When AgBr(100) (Fm3̄m) on top of UO₃(100) (Pm3̄m) is calculated with r2SCAN+rVV10 with HSE06 band edges, the VBM of AgBr relative to UO₃ is 1.06 eV and the CBM of AgBr relative to UO₃ is 0.670 eV.
We ran r2SCAN+rVV10 on Ir(001) in contact with corundum-type In₂O₃(0001) (remark: this method failed a lab check: a work of adhesion's change between two substrates) and found that its work of interfacial separation per unit area is 1.70 J m-2, its work of adhesion W_ad (at most 2γ_metal) is 1.70 J m-2 and its contact angle (CA) is 121 °.